{"formula": "a free-standing (001) film of 8 cation layers cut from polar orthorhombic (Pca21) HfO2", "case": "polar axis c, with 1 × (OH⁻ added on the positive face and H⁺ added on the negative face) per 26 Å² cell", "xc": "r2SCAN+rVV10", "remark": "not checked against measurements", "mean bond length in cation layer 7 (counted from the polarization's positive face) [Å]": 2.131, "mean bond length in cation layer 8 (counted from the polarization's positive face) [Å]": 2.095}
{"formula": "amorphous oxide of In and Zn in the atomic ratio 5:1", "case": "Zn atom (bonded to 5 O; 3.89 Å from the defect) at interstitial H (charge -1; as H on metal; nearest metals In at 1.9 Å, In at 2.0 Å, In at 2.7 Å, In at 2.9 Å and In at 3.4 Å)", "xc": "r2SCAN meta-GGA", "remark": "not checked against measurements; a learned potential made the glass; usually not the lowest form at this charge; includes a lasting rearrangement of the glass; without the cell's charged background, about 0.2 eV higher per unit of positive charge; with the core hole its sign may differ", "initial-state Zn 1s binding-energy shift (relative to its element's mean in the defect-free film) [eV]": -0.18, "initial-state Zn 1s binding-energy shift (relative to the same atom without the defect) [eV]": -0.07}
{"formula": "zinc- and hafnium-codoped wurtzite GaN, with 25% and 25% of cation sites occupied, respectively", "case": "zero pressure, single Ga24Zn12Hf12N48 SQS realization, uniform (no nucleation or domain walls) switching through the layered hexagonal structure", "xc": "r2SCAN+rVV10", "remark": "this method missed its lab check; real films switch at far lower fields", "intrinsic coercive field from the path's steepest slope (forward) [MV/cm]": 17.3, "intrinsic coercive field from the path's steepest slope (backward) [MV/cm]": 18.3}
{"formula": "free pair of neutral carbon and lanthanum atoms", "case": "energetically lowest electronic state obtained", "xc": "scalar-relativistic r2SCAN", "energy of the next electron configuration found above the lowest (0.9 Å apart) [eV]": 0.93, "energy of the next electron configuration found above the lowest (1 Å apart) [eV]": 0.86, "energy of the next electron configuration found above the lowest (1.1 Å apart) [eV]": 0.92}